DFT results

HSE06 gives neutral antisite La on the Al sublattice in cubic Al2LaSc (Fm-3m) (64-atom supercell, elemental reference states) (remark: doubtful: it includes the strain energy of another functional's geometry) an energy of formation of 1.56 eV.

r²SCAN predicts that rhombohedral Mn4SiV3 (R-3m) (remark: doubtful) has a density of states within about 0.4 eV of the Fermi energy of 0.405 states/eV per atom, a DOS spin polarization near E_F of -70.55 % and a maximum spin magnetic moment on a single atom of 1.397 μB.

GGA-PBEsol predicts that tetragonal In2NZr4(0 0 1) (I41/amd) (13.8 Å thick layer) has an E_surf of 1.25 J/m^2.

PET-OMAD-S+D3(BJ) (machine-learned potential) gives monoclinic CaCs2SSe3Zn2 (Cm) an incompressibility of 33 GPa.